Computed values

According to r²SCAN, the (11-20) AuAg surface (P-6m2) (7.1 Å slab) has a surface formation energy of 1.07 J m⁻².
At the GGA-PBEsol level, Mg2Cd3STe4 (Cm) shows a K0 of 42 GPa.
At the PET-OMat-S (machine-learned potential) level, Hg substituting for In (site 1 of 2) in Ti2In5 (P4/mbm) (1 in 20) shows a ΔE_sub of 0.19 eV.
According to r²SCAN, the (100) Pd2Si surface (P4/nmm) (9.3 Å slab) has a mean nearest-neighbor separation of 2.356 Å, a geometric slab thickness excluding atomic radii of 7.756 Å and a smallest interatomic separation of 2.315 Å.
At the PBEsol+D3 level, the point defect Vac_Al^{×} in GaAlBN3 (Cc) (36-atom supercell, referenced to the pure elements) (remark: doubtful: it includes the strain energy of another functional's geometry) shows a formation energy E_f of 8.41 eV.
At the r²SCAN level, SrCeN2 (R-3m) shows a formation energy per atom of -1.40 eV per atom.
At the EAM (force field) level, the (11-20) surface of Ni2CuAl5 (R3m) (6.9 Å film) shows a surface formation energy of 1.26 J m⁻².
At the r²SCAN level, the point defect Fe_Si^{×} in Zr6FeSi2 (P31m) (simulation box of 27 atoms) shows a mean outward relaxation of the nearest neighbours around the defect of 0.018 Å and a largest displacement of a host atom of 0.216 Å.